According to PBEsol, AlGa2InSb4 (No. 25) (-0.8% biaxial strain in the (001) plane) has an E_strain of 0.975 meV/atom and an average in-plane normal stress (+ tensile, − compressive) of -0.621 GPa.

At the PBE level, Sn2Ge3Si3 (No. 8) (-0.8% uniaxial strain along [001]) shows an E_strain of 0.538 meV/atom and a σ (uniaxial, tension positive) of -0.749 GPa.

At the PET-OMAD-S (machine-learned potential) level, δ-WN (P-6m2) (-2.25% biaxial strain in the (0001) plane, other dimensions held) shows an E_strain of 26.56 meV/atom and an average in-plane normal stress (+ tensile, − compressive) of -19.88 GPa.

At the MACE-MPA-0 (machine-learned potential) level, NiPtCoFe (No. 47) (+1.5% uniaxial strain along [010], other dimensions held) shows an E_strain of 2.293 meV/atom and a σ (uniaxial, tension positive) of 3.777 GPa.

According to PET-OMat-S (machine-learned potential), CdO (Fm-3m) (+1.6% uniaxial strain along [110], other dimensions held) has an E_strain of 1.933 meV/atom and a σ (uniaxial, tension positive) of 2.783 GPa.

At the GFN1-xTB (tight binding) level, wurtzite InAs (No. 186) (+2% uniaxial strain along [1-100]) shows an E_strain of 1.557 meV/atom and a σ (uniaxial, tension positive) of 0.890 GPa.

According to PET-OMat-S (machine-learned potential), Al2NiCo (No. 123) (+3% biaxial strain in the (001) plane) has an E_strain of 7.141 meV/atom and an average in-plane normal stress (+ tensile, − compressive) of 3.856 GPa.

At the CHGNet 0.3.0 (machine-learned potential) level, Al2TaZr3C2 (No. 156) (+1.5% uniaxial strain along [0001]) shows an E_strain of 1.149 meV/atom and a σ (uniaxial, tension positive) of 1.399 GPa.

At the PET-OMat-S (machine-learned potential) level, SnHfO4 (No. 65) (+1.6% biaxial strain in the (100) plane, other dimensions held) shows an E_strain of 10.21 meV/atom and an average in-plane normal stress (+ tensile, − compressive) of 7.720 GPa.

According to PET-OMat-S (machine-learned potential), AlYO3 (No. 167) (+1.12% shear strain between [0001] and [1-100]) has an E_strain of 0.436 meV/atom and a shear stress component of 1.217 GPa.

According to MACE-MPA-0+D3(BJ) (machine-learned potential), LaCuOSe (P4/nmm) (+2% uniaxial strain along [100]) has an E_strain of 2.473 meV/atom and a σ (uniaxial, tension positive) of 2.199 GPa.

At the PBE level, CaMgRb2F6 (Fm-3m) (+1% uniaxial strain along [001], other dimensions held) shows an E_strain of 0.276 meV/atom and a σ (uniaxial, tension positive) of 0.987 GPa.